Simulation summary

1. SrPtAs (P63/mmc, no. 194): the RPA on formation and cohesion (on r2SCAN's orbitals) E_coh (RPA) 4.38 eV per atom
2. BaB3C2N (C2/c): the RPA on formation and cohesion (on r2SCAN's orbitals) E_coh (RPA) 5.99 eV per atom, random-phase-approximation (RPA) formation energy -0.63 eV per atom
3. NiAs-type RhBi: the RPA on formation and cohesion (on r2SCAN's orbitals) E_coh (RPA) 4.30 eV per atom, random-phase-approximation (RPA) formation energy -0.22 eV per atom
4. InRhF6 (R-3, no. 148): the RPA on formation and cohesion (on r2SCAN's orbitals) E_coh (RPA) 3.70 eV per atom
5. InAlSi2S6 (I4/mcm): the RPA on formation and cohesion (on r2SCAN's orbitals) E_coh (RPA) 3.98 eV per atom
6. YZrNi2Si2 (Pmn21, no. 31): the RPA on formation and cohesion (on r2SCAN's orbitals) E_coh (RPA) 5.42 eV per atom
7. InBi (P4/nmm, no. 129): the RPA on formation and cohesion (on r2SCAN's orbitals) E_coh (RPA) 2.49 eV per atom, random-phase-approximation (RPA) formation energy 0.01 eV per atom
8. Sc3Sn (P63/mmc, no. 194): the RPA on formation and cohesion (on r2SCAN's orbitals) E_coh (RPA) 4.21 eV per atom
9. Sr2Sn (Pnma, no. 62): the RPA on formation and cohesion (on r2SCAN's orbitals) E_coh (RPA) 2.85 eV per atom
10. Pt5Ge (C2/m, no. 12): the RPA on formation and cohesion (on r2SCAN's orbitals) E_coh (RPA) 5.50 eV per atom, random-phase-approximation (RPA) formation energy -0.20 eV per atom
11. Al2CO (R-3m): the RPA on formation and cohesion (on r2SCAN's orbitals) E_coh (RPA) 5.52 eV per atom, random-phase-approximation (RPA) formation energy -1.51 eV per atom
12. Al4(P2S6)3 (C2, no. 5): the RPA on formation and cohesion (on r2SCAN's orbitals) E_coh (RPA) 3.59 eV per atom, random-phase-approximation (RPA) formation energy -0.66 eV per atom